First-principles data

According to rev-vdW-DF2, a sliding α-In<sub>2</sub>Se<sub>3</sub> vdW bilayer (inner cation planes fourfold coordinated, initial stacking AcBbA BcCaB, final stacking AcBbA CaAbC) (under a vertical pressure of 1 GPa, sites lettered from the bottom, anions in capitals) (remark: not checked against measurements; a layer's own planes slip at some shifts, so it may keep its form only by symmetry; sensitive to the choice of valence shells) has a peak shear stress between the layers of 492 MPa.

According to PBE0-D3(BJ)/SMD//B3LYP-D4, the Zn-O bond-breaking step in the etching of In, Ga, Zn or Sn oxide (e.g. IGZO or ITO, modeled by the Zn(OH)(H<sub>2</sub>O)<sub>2</sub>-OIn(OH)<sub>2</sub>(H<sub>2</sub>O) cluster) by aqueous HF<sub>2</sub>⁻ (3 further explicit waters, etchant at 1 mol/L, a path on which the metal first binds the new group) (remark: this method missed its lab check; includes the metal's uptake of water; the metal may hold too few waters; forms with a further bridge, which can be much lower, were left out) has a free energy of the pre-reaction complex with respect to the isolated reactants at 25 °C of -17.7 kJ mol⁻¹, a free energy of the Zn–F bond-forming transition state TS1 relative to the isolated reactants at 25 °C of 9.4 kJ mol⁻¹, a G<sub>rel</sub> of the 1st intermediate (intact bond, new metal-bound group other than H2O, T = 25 °C, referenced to separated reactants) of -34.4 kJ mol⁻¹, a Gibbs energy at 25 °C of the second transition state, where the zinc–fluorine bond forms, referenced to infinitely separated reactants of -13.3 kJ mol⁻¹, a ΔG of the second intermediate vs. separated reactants (bond intact, new ligand other than H2O on the metal, 25 °C) of -26.6 kJ mol⁻¹ and a ΔG(TS3, Zn–O cleavage) vs. separated reactants at 25 °C of 5.7 kJ mol⁻¹.

According to r²SCAN, the Holt IDB on the (10-10) plane of hexagonal GaN (#186) (after sliding sideways from the ideal structure) has an excess volume per unit fault area, ΔV/A of 0.127 Å.

According to r²SCAN+rVV10+SOC, Zr_S point defect in suspended monolayer 1T-ZrS<sub>2</sub> (remark: a carrier spreads over the cell; the same atoms are lower as another defect; such values missed their lab check) has a (1+/0) level relative to the valence band maximum of 1.24 eV, a (1+/0) level's depth below the conduction band minimum of 0.25 eV, a charge-state transition energy E(+1/0) on the absolute vacuum scale of -5.51 eV, a (0/1−) level relative to the valence band maximum of 1.65 eV, a (0/1−) level's depth below the conduction band minimum of -0.16 eV and a charge-state transition energy E(0/-1) on the absolute vacuum scale of -5.11 eV.